Relaxed structures from a DFT study of interstitial O near the interface of SiO2 on Si(001) under 1.5% biaxial tension

They can include metastable forms and reference structures, such as a clean host or a free molecule. Learned potentials proposed many of the starting structures, and made any amorphous part.

A periodic cell (H12O139Si266), relaxed in HSE06:
417
Lattice="11.0519 11.0519 0 -11.0519 11.0519 0 0.5807 0.1501 29.684" pbc="T T T"
O -8.185 8.29 0.194
O 2.864 8.304 0.215
O -2.592 2.716 0.258
O -2.606 13.779 0.31
Si 4.476 15.226 0.643
Si 1.706 18.244 0.635
Si 1.309 1.299 0.691
Si 1.709 7.2 0.657
Si -7.061 9.417 0.664
Si 3.982 9.441 0.673
Si 1.324 12.312 0.725
Si 7.368 12.62 0.744
Si -6.527 15.183 0.717
Si -1.737 20.299 0.733
Si -1.473 3.798 0.83
Si -3.459 7.492 0.802
Si -1.747 9.236 0.77
Si -3.679 12.626 0.818
Si -3.452 18.548 0.793
Si -1.487 14.859 0.878
Si 2.906 5.488 1.865
Si 5.682 8.325 1.942
Si 2.894 16.547 1.864
Si -2.591 5.578 1.958
Si -5.374 8.315 1.956
Si 0.104 8.319 1.989
Si -8.21 11.051 1.959
Si 2.861 11.056 2.002
Si 5.769 13.839 2.026
Si -2.605 16.64 1.985
Si 0.101 19.369 1.966
Si -2.609 10.994 2.112
Si 8.435 11.003 2.071
Si -5.268 13.821 2.118
Si 0.061 2.642 2.157
Si 0.07 13.687 2.163
Si 1.524 4.133 3.293
Si -6.748 6.858 3.263
Si 4.311 6.864 3.259
Si -9.578 9.691 3.339
Si -6.777 12.422 3.316
Si 4.301 12.446 3.303
Si 1.526 15.185 3.295
Si -3.966 4.206 3.363
Si -1.185 6.869 3.357
Si -4.096 9.7 3.397
Si 1.475 9.694 3.36
Si 6.964 9.709 3.379
Si -3.958 15.27 3.412
Si -1.184 17.932 3.358
Si -1.253 12.332 3.504
Si 9.785 12.331 3.482
Si -8.149 8.266 4.612
Si 2.908 8.265 4.617
Si -2.627 2.768 4.711
Si -5.396 5.533 4.689
Si 0.178 5.499 4.697
Si -2.64 8.274 4.656
Si -5.436 11.075 4.734
Si 5.63 11.087 4.721
Si -8.152 13.816 4.659
Si -2.614 13.822 4.733
Si 2.911 13.821 4.655
Si -5.402 16.598 4.708
Si 0.18 16.555 4.695
Si -2.638 19.337 4.652
Si 0.149 11.004 4.798
Si 0.143 22.056 4.777
Si -1.22 4.126 6.036
Si -4.011 6.912 6.027
Si 1.549 6.9 6.015
Si -6.807 9.65 6.017
Si 4.253 9.661 6.008
Si -9.528 12.438 6.036
Si 1.536 12.443 6.038
Si 7.027 12.459 6.05
Si -6.778 15.199 6.024
Si -1.209 15.184 6.047
Si 4.28 15.2 6.021
Si -4.008 17.977 6.032
Si 1.549 17.954 6.013
Si -1.274 9.628 6.06
Si -4.029 12.457 6.051
Si -1.272 20.686 6.056
Si 0.143 2.75 7.394
Si -2.621 5.515 7.353
Si 2.908 5.529 7.384
Si -5.403 8.296 7.368
Si 0.138 8.258 7.364
Si 5.651 8.307 7.368
Si -8.167 11.042 7.368
Si 2.892 11.045 7.368
Si -2.642 11.053 7.382
Si 8.413 11.057 7.381
Si -5.399 13.834 7.38
Si 0.155 13.805 7.397
Si 5.654 13.834 7.38
Si -2.618 16.572 7.354
Si 2.913 16.582 7.38
Si 0.137 19.311 7.36
Si 1.527 4.136 8.719
Si -1.239 6.881 8.7
Si 4.287 6.921 8.73
Si -4.037 9.685 8.719
Si 1.499 9.665 8.701
Si 7.018 9.691 8.722
Si -6.785 12.441 8.687
Si -1.25 12.429 8.733
Si 4.269 12.444 8.69
Si 9.798 12.428 8.738
Si -3.999 15.206 8.712
Si 1.535 15.191 8.722
Si 7.051 15.204 8.714
Si -1.236 17.936 8.701
Si 4.286 17.967 8.734
Si 1.496 20.712 8.703
Si 0.137 5.506 10.049
Si -2.639 8.269 10.012
Si 8.416 8.271 10.012
Si -5.424 11.091 10.046
Si 5.628 11.095 10.048
Si 0.141 16.559 10.049
Si 2.882 8.31 10.062
Si 0.134 11.035 10.065
Si -8.133 13.812 10.057
Si -2.634 13.825 10.076
Si 2.921 13.815 10.063
Si 8.411 13.823 10.08
Si -5.366 16.588 10.059
Si 5.684 16.584 10.065
Si 2.882 19.356 10.063
Si 0.132 22.083 10.064
Si 4.312 4.148 11.396
Si -1.24 4.152 11.412
Si -3.991 6.915 11.405
Si 1.519 6.882 11.384
Si 7.065 6.916 11.403
Si -1.279 9.634 11.36
Si 9.773 9.633 11.364
Si -6.806 9.73 11.391
Si 4.245 9.736 11.392
Si -9.51 12.416 11.381
Si 1.541 12.423 11.388
Si -4.067 12.472 11.408
Si 6.977 12.473 11.415
Si -1.235 15.204 11.415
Si 4.312 15.199 11.409
Si 1.521 17.929 11.39
Si 8.337 11.006 12.649
Si 0.169 2.744 12.689
Si 2.95 5.534 12.725
Si 0.076 8.215 12.694
Si -5.404 8.343 12.666
Si 5.652 8.347 12.66
Si -2.709 11.009 12.65
Si 0.171 13.802 12.705
Si 2.948 16.583 12.74
Si 0.08 19.266 12.695
Si -2.613 5.536 12.78
Si -8.163 11.083 12.807
Si 2.887 11.089 12.812
Si -5.399 13.872 12.832
Si 5.645 13.868 12.848
Si -2.607 16.59 12.779
Si -1.304 12.387 13.888
Si 9.744 12.386 13.876
Si 1.576 4.119 14.03
Si 4.329 6.997 14.024
Si 1.449 9.584 13.981
Si 4.324 18.049 14.038
Si 1.455 20.631 13.984
Si -4.07 9.676 14.068
Si 6.979 9.676 14.07
Si 1.576 15.175 14.058
Si -1.248 6.892 14.168
Si -6.782 12.492 14.207
Si 4.257 12.493 14.23
Si -3.981 15.276 14.182
Si 7.068 15.273 14.188
Si -1.245 17.949 14.171
Si -0.022 10.922 15.209
Si 11.037 10.931 15.193
Si 2.849 8.283 15.347
Si -2.534 13.766 15.338
Si 8.523 13.761 15.331
Si 0.218 5.452 15.398
Si -2.693 8.321 15.446
Si 8.369 8.333 15.447
Si 0.22 16.523 15.417
Si 2.853 19.343 15.369
Si 3.089 3.046 15.54
Si -5.237 5.842 15.474
Si 5.831 5.859 15.464
Si -5.378 11.076 15.485
Si 5.666 11.068 15.493
Si 3.069 14.088 15.589
O 1.058 0.924 15.863
O 1.034 11.946 15.932
Si -0.777 3.682 16.58
Si -0.785 14.748 16.581
Si 4.258 4.722 16.657
Si 1.801 6.641 16.693
Si 4.082 9.75 16.68
Si -6.958 9.772 16.684
Si -1.548 9.909 16.689
Si 9.514 9.927 16.687
Si -3.664 12.229 16.715
Si 7.384 12.232 16.707
Si 4.245 15.771 16.694
Si 1.797 17.712 16.731
Si 0.859 2.048 17.01
O 2.367 2.654 17.008
Si -4.061 7.24 17.037
Si 7.004 7.252 17.041
Si 0.817 13.098 17.048
O 2.333 13.693 17.051
O 3.037 5.688 17.219
O -2.589 11.081 17.215
O 8.462 11.088 17.212
O 3.028 16.748 17.247
H -7.861 10.7 17.42
H 3.177 10.676 17.417
H -1.201 4.07 17.941
O -5.969 15.108 17.895
H -1.201 15.135 17.944
O 5.077 15.133 17.944
O 1.018 7.282 17.972
O -0.935 9.11 17.986
O -4.189 13.12 17.982
O 6.861 13.142 17.96
O 1.026 18.361 18.018
O -0.93 20.182 17.986
Si -5.575 8.672 18.171
Si 5.466 8.659 18.17
O 0.431 1.232 18.333
O 0.315 12.332 18.378
Si -4.655 14.532 18.629
O -3.422 15.602 18.634
O -3.432 4.558 18.692
O -1.407 6.563 18.724
Si -0.326 7.787 18.71
Si 6.395 14.53 18.653
O -1.402 17.633 18.726
Si -0.333 18.867 18.733
Si -2.984 6.127 18.896
Si -2.97 17.162 18.892
O -4.942 9.95 19.009
O 6.038 9.97 18.998
O 4.907 7.63 19.33
O -6.189 7.667 19.324
Si 0.108 1.234 19.906
Si 0.071 12.292 19.968
O 9.548 12.208 20.146
O -5.129 14.246 20.131
O 5.933 14.174 20.143
O 0.116 8.259 20.192
O 0.05 19.359 20.228
O -1.521 12.233 20.329
O 0.742 2.593 20.488
O -3.263 6.452 20.476
Si 5.786 10.531 20.501
Si -5.257 10.552 20.485
O -10.319 10.923 20.543
O 0.712 10.902 20.526
O -6.2 11.86 20.504
O 0.758 13.628 20.535
O -3.226 17.399 20.491
O 4.818 11.819 20.615
O -7.705 13.963 20.805
O 3.361 13.97 20.835
Si -6.403 7.835 20.926
Si 4.711 7.772 20.938
O 7.229 11.005 21.02
Si -6.211 13.407 20.982
Si 4.844 13.386 21.029
O 1.745 4.979 21.148
O -3.842 10.996 21.107
O 1.745 16.044 21.116
Si 0.049 9.559 21.154
Si 0.035 20.661 21.195
Si 1.881 3.352 21.345
O 3.19 7.323 21.265
O 5.077 9.313 21.324
O -6.054 9.383 21.295
Si 8.755 11.376 21.299
O 3.13 18.427 21.252
O -1.519 9.861 21.437
Si -2.293 11.28 21.404
Si 1.894 14.424 21.358
O 9.545 9.985 21.528
O 5.675 6.799 21.79
O -5.415 6.905 21.796
Si -3.941 6.269 21.939
Si -3.903 17.215 21.955
Si 2.396 17.211 22.037
Si 2.45 6.12 22.061
O -4.04 4.708 22.364
O -3.972 15.659 22.426
O 0.809 9.236 22.533
O -5.695 13.581 22.507
O 5.375 13.62 22.543
O 8.799 12.325 22.593
O 0.785 20.313 22.572
O -2.184 11.993 22.836
O 1.602 2.877 22.855
O 3.582 5.303 22.88
O 1.624 14 22.887
O 3.539 16.433 22.874
O 1.415 6.758 23.121
O -3.156 7.052 23.122
O 1.316 17.813 23.075
O -3.126 18.038 23.113
Si 6.303 14.679 23.342
Si -4.726 14.559 23.36
H 2.047 3.282 23.605
H 2.057 14.468 23.605
Si 0.72 8.105 23.68
Si 0.677 19.163 23.7
O -0.811 7.774 23.996
Si 8.47 12.643 24.116
O -0.855 18.888 24.077
O -3.716 13.616 24.199
O 7.408 13.85 24.185
Si -2.813 12.272 24.285
Si 4.009 5.093 24.407
O -5.629 15.383 24.423
O 5.383 15.477 24.405
Si 3.99 16.281 24.402
Si -2.27 7.315 24.453
O 6.819 10.616 24.516
Si -2.298 18.322 24.474
O -3.687 10.965 24.735
O -1.233 1.903 24.917
O 8.023 11.292 24.946
O 2.829 4.185 25.045
O 1.424 8.638 25.018
O 1.449 19.635 25.025
O 2.786 15.409 25.068
O 4.174 17.735 25.062
O 4.08 6.493 25.173
O -2.142 5.923 25.291
O -1.558 12.56 25.266
O -2.118 16.912 25.27
O 8.024 8.371 25.434
O -2.885 8.509 25.379
O -5.411 8.904 25.495
H -8.17 10.628 25.456
O 5.449 8.682 25.582
H 2.994 10.521 25.64
Si 6.851 9.458 25.71
Si -3.981 9.671 25.683
O 0.827 13.797 25.91
O 0.921 2.751 26.069
Si -8.82 9.489 26.114
Si -6.355 7.751 26.162
Si 2.209 9.416 26.198
Si -0.615 2.347 26.33
Si 4.541 7.553 26.29
Si 2.112 14.68 26.347
Si 2.194 3.643 26.424
Si -0.67 13.321 26.375
Si -1.873 5.258 26.745
O -1.47 14.697 26.746
Si -1.869 16.278 26.739
O -1.453 3.682 26.759
O -7.659 8.519 26.759
O 3.231 8.315 26.87
O 3.261 13.749 26.99
O 6.923 10.232 27.137
O -7.744 13.767 27.115
O 5.508 15.205 27.137
O -5.511 6.858 27.24
O -3.968 10.288 27.19
O -5.462 15.128 27.199
O 1.179 21.131 27.207
O 1.774 4.892 27.349
O 1.148 10.04 27.258
O -0.634 6.082 27.429
O 5.434 6.74 27.379
O 10.467 12.143 27.371
O 1.694 15.843 27.373
O -0.644 17.116 27.425
O -5.568 12.437 27.502
O 5.458 12.496 27.485
O -3.261 5.42 27.561
O -0.444 12.213 27.552
O -3.249 16.488 27.557
Si 4.701 13.908 27.706
Si -6.285 13.856 27.782
Si 6.196 16.528 27.804
Si -4.826 16.463 27.878
Si 11.227 10.923 28.165
Si -4.76 11.234 28.241
Si 6.235 11.253 28.195
Si 0.655 5.585 28.292
Si 0.202 10.892 28.262
Si 0.631 16.618 28.302
O -0.918 9.889 28.886
O 10.167 9.892 28.851
O -5.809 10.292 29.039
O 5.181 10.359 29.047
O 1.448 17.818 29.017
H -3.164 18.446 29.048
O 1.424 6.783 29.055
H -3.167 7.412 29.051
O 7.353 11.946 29.14
O -3.708 11.97 29.217
O 0.074 4.472 29.303
O 4.48 14.25 29.276
O -10.062 11.521 29.421
H 2.486 13.367 29.415
O -6.469 14.171 29.358
O 0.036 15.557 29.353
O 5.917 16.444 29.405
H 2.528 2.411 29.477
O -5.038 16.362 29.485
O 1.032 11.362 29.562

A periodic cell (H12O139Si266, charge -1, net moment 1 μB), relaxed in HSE06:
417
Lattice="11.0519 11.0519 0 -11.0519 11.0519 0 0.5807 0.1501 29.684" pbc="T T T"
O -8.211 8.336 0.194
O 2.852 8.321 0.213
O -2.62 2.77 0.318
O -2.606 13.801 0.291
Si 1.701 7.214 0.64
Si 1.667 18.301 0.636
Si -1.744 9.258 0.734
Si -7.075 9.455 0.654
Si 3.976 9.459 0.663
Si 1.321 12.301 0.718
Si -9.727 12.353 0.728
Si -6.566 15.193 0.687
Si 4.441 15.359 0.718
Si -3.46 7.513 0.799
Si 9.292 9.285 0.755
Si -3.687 12.651 0.782
Si 7.323 12.696 0.811
Si -1.48 14.883 0.845
Si -3.459 18.567 0.779
Si -1.49 3.83 0.887
Si 2.89 5.499 1.86
Si -5.38 8.348 1.943
Si 5.673 8.335 1.931
Si 2.864 16.645 1.918
Si -2.61 5.612 1.992
Si 0.095 8.334 1.975
Si -8.187 11.081 1.993
Si 2.855 11.061 2.01
Si -2.601 16.661 1.967
Si 0.079 19.414 1.986
Si -2.609 11.018 2.077
Si 8.403 11.04 2.09
Si 0.079 13.715 2.137
Si -5.279 13.841 2.086
Si 5.724 13.911 2.065
Si 0.05 2.644 2.177
Si 4.305 6.873 3.249
Si 1.518 4.143 3.295
Si -6.753 6.923 3.293
Si -6.756 12.446 3.328
Si 4.281 12.469 3.312
Si 1.516 15.213 3.299
Si -3.988 4.248 3.398
Si -1.187 6.897 3.365
Si -9.58 9.72 3.353
Si -4.09 9.727 3.38
Si 1.466 9.701 3.358
Si 6.946 9.718 3.381
Si -3.961 15.285 3.385
Si -1.189 17.946 3.358
Si 9.769 12.344 3.503
Si -1.251 12.355 3.476
Si -8.155 8.308 4.639
Si 2.902 8.271 4.612
Si -2.648 19.348 4.65
Si -2.641 2.789 4.721
Si 0.174 5.512 4.697
Si -5.413 5.574 4.712
Si -2.644 8.299 4.655
Si -5.422 11.092 4.737
Si 5.616 11.101 4.721
Si -8.15 13.832 4.661
Si -2.618 13.835 4.713
Si 2.895 13.841 4.661
Si -5.403 16.606 4.694
Si 0.169 16.571 4.701
Si 0.139 11.021 4.785
Si 0.136 22.074 4.791
Si -1.224 4.141 6.039
Si -4.013 6.94 6.036
Si 1.549 6.907 6.013
Si -6.801 9.679 6.03
Si 4.244 9.668 6.005
Si -9.527 12.453 6.04
Si 1.524 12.454 6.037
Si -6.774 15.21 6.022
Si -1.218 15.192 6.043
Si 4.27 15.216 6.026
Si -4.013 17.982 6.026
Si 1.546 17.967 6.017
Si -1.277 9.647 6.058
Si -4.018 12.47 6.05
Si 7.018 12.467 6.05
Si -1.277 20.691 6.057
Si 0.141 2.761 7.393
Si -2.624 5.529 7.352
Si 2.909 5.535 7.381
Si -5.404 8.313 7.378
Si 0.135 8.266 7.356
Si 5.646 8.312 7.362
Si -8.167 11.06 7.376
Si -2.64 11.064 7.385
Si 2.884 11.052 7.363
Si 8.407 11.062 7.378
Si -5.397 13.841 7.377
Si 0.144 13.812 7.397
Si 5.646 13.842 7.377
Si -2.624 16.577 7.353
Si 2.905 16.591 7.386
Si 0.132 19.317 7.363
Si 1.529 4.14 8.718
Si -1.237 6.888 8.696
Si 4.287 6.923 8.727
Si -4.032 9.694 8.726
Si 1.497 9.666 8.696
Si 7.017 9.691 8.717
Si -6.78 12.45 8.692
Si -1.25 12.432 8.738
Si 4.266 12.445 8.686
Si 9.798 12.43 8.732
Si -3.999 15.207 8.712
Si 1.53 15.193 8.722
Si 7.05 15.207 8.706
Si -1.238 17.936 8.701
Si 4.287 17.972 8.734
Si 1.498 20.717 8.7
Si 0.136 5.507 10.043
Si -2.635 8.27 10.013
Si 8.414 8.269 10.011
Si -5.423 11.093 10.05
Si 5.627 11.093 10.043
Si 2.88 8.307 10.055
Si 0.135 11.032 10.062
Si -8.133 13.815 10.059
Si -2.638 13.822 10.078
Si 2.919 13.812 10.06
Si 8.41 13.823 10.07
Si -5.368 16.586 10.058
Si 0.139 16.557 10.051
Si 5.684 16.58 10.059
Si 2.882 19.357 10.061
Si 0.131 22.084 10.059
Si -1.238 4.145 11.404
Si -3.985 6.904 11.397
Si 1.52 6.875 11.377
Si 7.065 6.909 11.4
Si -1.271 9.629 11.362
Si 9.776 9.629 11.36
Si -6.803 9.724 11.389
Si 4.246 9.729 11.384
Si -9.509 12.412 11.378
Si 1.545 12.413 11.384
Si -4.064 12.464 11.414
Si 6.983 12.469 11.408
Si -6.737 15.196 11.399
Si -1.233 15.196 11.413
Si 4.316 15.192 11.403
Si 1.526 17.925 11.386
Si 8.343 11.003 12.645
Si 0.167 2.735 12.685
Si 2.944 5.524 12.721
Si 0.086 8.207 12.692
Si -5.399 8.326 12.654
Si 5.648 8.335 12.652
Si -2.702 10.998 12.653
Si 0.173 13.788 12.697
Si 2.955 16.574 12.733
Si 0.085 19.261 12.691
Si -2.609 5.523 12.772
Si -8.164 11.074 12.803
Si 2.892 11.077 12.807
Si -5.402 13.858 12.835
Si 5.649 13.857 12.842
Si -2.608 16.577 12.774
Si -1.295 12.374 13.893
Si 9.754 12.374 13.882
Si 1.576 4.103 14.026
Si 4.322 6.983 14.016
Si 1.465 9.568 13.983
Si 1.586 15.156 14.041
Si 4.336 18.033 14.034
Si 1.461 20.622 13.987
Si -4.061 9.645 14.056
Si 6.98 9.666 14.053
Si -1.237 6.875 14.156
Si -6.786 12.471 14.207
Si 4.267 12.473 14.223
Si -3.978 15.255 14.178
Si 7.074 15.259 14.182
Si -1.238 17.932 14.155
Si -0.008 10.902 15.206
Si 11.036 10.907 15.205
Si -2.531 13.746 15.343
Si 8.523 13.747 15.332
Si 0.224 5.439 15.392
Si 5.811 5.825 15.442
Si -2.68 8.291 15.437
Si 2.865 8.274 15.361
Si 8.363 8.309 15.413
Si 0.226 16.496 15.396
Si 2.863 19.324 15.362
Si 3.071 3.016 15.546
Si -5.22 5.829 15.473
Si -5.378 11.034 15.461
Si 5.672 11.045 15.491
Si 3.082 14.071 15.572
O 1.037 0.871 15.939
O 1.056 11.911 15.937
Si -0.777 3.674 16.573
Si -0.765 14.719 16.569
Si 4.247 4.688 16.652
Si 1.807 6.625 16.692
Si -6.939 9.734 16.69
Si 4.112 9.724 16.709
Si -1.534 9.877 16.677
Si 9.502 9.887 16.671
Si -3.668 12.175 16.682
Si 7.389 12.206 16.703
Si 4.261 15.747 16.681
Si 1.808 17.679 16.703
Si 0.836 2.034 17.047
O 2.347 2.635 17.015
Si -4.026 7.207 17.044
Si 6.997 7.216 16.981
Si 0.839 13.075 17.04
O 2.351 13.676 17.035
O 3.037 5.666 17.215
O -2.582 11.044 17.193
O 8.468 11.061 17.201
O 3.04 16.721 17.227
H -7.834 10.669 17.427
H 3.205 10.654 17.438
H -1.19 4.075 17.932
O -4.248 13.028 17.943
O -5.994 15.056 17.887
H -1.135 15.106 17.945
O 5.089 15.099 17.925
O 1.029 7.262 17.974
O -0.925 9.083 17.977
O 6.859 13.101 17.962
O 1.023 18.319 17.978
O -0.941 20.129 17.958
Si -5.533 8.64 18.166
Si 5.519 8.632 18.193
O 0.371 1.29 18.397
O 0.341 12.326 18.38
O -3.411 15.494 18.457
O -3.41 4.515 18.643
Si -4.665 14.457 18.579
Si 6.407 14.5 18.642
O -1.388 6.54 18.736
Si -0.312 7.768 18.715
Si -2.977 17.06 18.745
O -1.411 17.57 18.651
Si -0.343 18.807 18.693
Si -2.954 6.071 18.917
O -4.908 9.922 18.999
O 6.126 9.932 19.009
O -6.113 7.618 19.318
O 4.978 7.603 19.355
Si 0.102 1.224 19.985
Si 0.091 12.288 19.971
O -5.091 14.172 20.097
O 5.958 14.182 20.142
O 0.133 8.252 20.19
O 0.063 19.284 20.18
O -1.503 12.234 20.32
O 9.56 12.222 20.308
O -3.339 17.238 20.305
O -3.2 6.296 20.517
Si -5.228 10.519 20.479
Si 5.835 10.521 20.503
O -10.327 10.866 20.515
O 0.724 10.894 20.527
O -6.205 11.802 20.49
O 4.856 11.806 20.54
O 0.774 13.624 20.541
O 0.777 2.554 20.586
O -7.673 13.95 20.726
O 3.382 13.935 20.78
Si -6.319 7.771 20.925
Si 4.79 7.762 20.968
Si -6.199 13.358 20.95
Si 4.866 13.361 21.002
O -3.826 11.012 21.092
O 7.243 11.02 21.08
O 1.805 4.968 21.179
Si 0.054 9.552 21.154
O 1.801 16.013 21.16
O 3.213 18.369 21.236
Si 0.038 20.585 21.152
O 3.263 7.31 21.276
O -5.969 9.319 21.297
O 5.101 9.32 21.321
Si 1.953 3.34 21.365
O -1.518 9.854 21.41
Si -2.276 11.281 21.395
Si 8.783 11.302 21.415
Si 1.938 14.389 21.36
O 9.539 9.873 21.456
O -5.346 6.816 21.781
O 5.796 6.841 21.83
Si -3.843 17.096 21.835
Si -3.893 6.146 21.984
Si 2.503 6.127 22.083
Si 2.5 17.169 22.063
O -4.057 15.565 22.331
O -3.99 4.601 22.476
O 0.792 9.236 22.543
O -5.739 13.523 22.491
O 5.36 13.562 22.525
O 0.811 20.242 22.515
O -2.154 11.983 22.832
O 8.888 12.072 22.808
O -2.732 17.724 22.792
O 1.788 2.871 22.895
O 3.636 5.343 22.918
O 1.71 13.92 22.881
O 3.66 16.386 22.873
O 1.445 6.776 23.113
O -3.125 6.992 23.135
O 1.479 17.799 23.129
Si -4.772 14.516 23.335
Si 6.324 14.525 23.406
H 2.191 3.369 23.611
H 2.119 14.399 23.607
Si 0.729 8.103 23.693
Si 0.758 19.136 23.693
O -0.796 7.74 24.018
O -0.728 18.762 24.094
O -3.744 13.582 24.161
O 7.329 13.576 24.232
Si -2.246 18.252 24.25
Si 8.275 12.237 24.297
Si -2.816 12.264 24.268
O -5.629 15.349 24.424
Si 4.053 16.217 24.42
Si 4.087 5.198 24.453
Si -2.26 7.291 24.472
O 5.402 15.343 24.463
O 7.834 8.373 24.657
O -3.679 10.944 24.7
O 7.537 10.889 24.73
O 1.421 8.65 25.027
O 2.785 15.4 25.033
O 1.519 19.72 24.981
O 2.85 4.361 25.111
O 4.322 6.64 25.107
O 4.261 17.663 25.097
O 9.559 12.618 25.218
O -2.179 16.936 25.24
O -2.155 5.91 25.325
O -1.589 12.572 25.274
O -2.886 8.501 25.377
O -5.412 8.897 25.456
H 2.932 10.621 25.523
H -8.103 10.674 25.545
O 5.715 8.897 25.732
Si -3.988 9.667 25.662
Si 7.259 9.588 25.775
O 0.844 2.793 25.9
O 0.778 13.854 25.87
Si -8.782 9.513 26.13
Si 2.255 9.479 26.146
Si -6.329 7.743 26.161
Si 4.748 7.744 26.242
Si 2.035 14.766 26.319
Si -0.647 2.296 26.359
Si 2.122 3.66 26.371
Si -0.7 13.359 26.368
O -7.642 8.496 26.748
O 8.469 8.977 26.733
O -1.497 14.736 26.734
Si -1.93 16.323 26.708
O -1.454 3.668 26.758
Si -1.897 5.233 26.773
O 3.356 8.441 26.758
O 6.857 10.659 27.064
O -7.828 13.756 27.067
O 3.129 13.87 27.08
O -4.016 10.319 27.159
O -5.59 15.201 27.178
O 5.379 15.328 27.21
O 1.213 21.116 27.238
O -5.463 6.942 27.291
O 1.205 10.08 27.251
O 1.596 15.994 27.255
O 1.676 4.839 27.369
O 5.45 6.826 27.401
O -0.403 1.187 27.533
O -0.688 6.084 27.479
O -0.428 12.24 27.534
O -5.608 12.49 27.482
O -3.309 16.454 27.537
O -0.745 17.171 27.457
O -3.291 5.377 27.584
O 5.284 12.664 27.695
Si -6.37 13.896 27.745
Si 4.547 14.066 27.819
Si -4.881 16.51 27.857
Si 6.179 16.588 27.86
Si 0.219 10.909 28.235
Si 11.3 10.916 28.229
Si -4.795 11.281 28.209
Si 6.155 11.404 28.236
Si 0.616 5.592 28.316
Si 0.566 16.69 28.275
O -0.907 9.891 28.844
O 10.195 9.932 28.899
O 1.427 6.796 29.032
O -5.836 10.346 29.032
O 1.403 17.858 29.032
H -3.159 18.459 29.035
H -3.163 7.409 29.052
O 5.164 10.398 29.066
O -3.723 12.006 29.177
O 7.25 12.067 29.243
O -6.539 14.195 29.331
O 0.05 15.573 29.32
O 0.057 4.521 29.379
H 2.489 13.31 29.381
O 4.288 14.484 29.364
H 2.475 2.419 29.475
O -9.952 11.401 29.518
O -5.079 16.375 29.47
O 5.936 16.526 29.472
O 0.995 11.36 29.581
